DFT results

| formula | space group | case | functional | remark | result |
|---|---|---|---|---|---|
| O in-diffusion saddle point at the (111)-oriented Pd surface | - | 10.1×10¹⁴ O atoms/cm² adlayer (6 per cell), weakest-bound atom, others on the surface, between most stable sites at ≤ 2.15 Å and 2.15–4.3 Å depth | rev-vdW-DF2 | the saddle leads to a state with another adatom moved | vibrational wavenumber of O in the frozen host (lower of two modes normal to the path) 478 cm-1; O local vibrational mode (LVM) frequency, higher of two normal to the migration path, host frozen 611 cm-1 |
| α-Al2O3 | R-3c | C on O's site, net spin 0 μB at charge +6 and 1 μB at charge +5, in a metastable form at charge +6 | r2SCAN | it has rearranged away from the named sites; one charge is never the lowest (negative U); the same atoms are lower as another defect; an unsure charge correction; this method missed its lab check | charge-state transition level (+6/+5) referenced to the VBM 0.08 eV; charge-state transition level (+6/+5) under the CBM 7.07 eV |
| substitutionally Br-doped HfS₂ (P-3m1, 1.04% of S sites, 3.1×10²⁰ cm⁻³) | - | layered bulk, neutral dopants in a periodic supercell, undoped r2SCAN+rVV10 lattice parameters, without SOC | r2SCAN on r2SCAN+rVV10 geometries | not checked against measurements | EF − E_CBM of the pure host at equal electron concentration with a homogeneous compensating background charge 0.075 eV |
| tantalum phosphide | I4₁md | freestanding 1.14-nm-thick (001)-oriented thin film, 8 atomic planes, different top and bottom terminations (top: Ta), ordered array of 9 Cl adatoms per nm² on the upper surface, at 300 K, current flow in the better-conducting in-plane ⟨100⟩ direction | RPBE on rescaled r2SCAN geometries | not checked against measurements | width-normalised ballistic conductance for a chemical potential shift of -0.2 eV 8.83 G₀/nm; width-normalised ballistic conductance for a chemical potential shift of -0.1 eV 7.72 G₀/nm; width-normalised ballistic conductance for a chemical potential shift of +0.1 eV 5.97 G₀/nm; width-normalised ballistic conductance for a chemical potential shift of +0.2 eV 4.19 G₀/nm |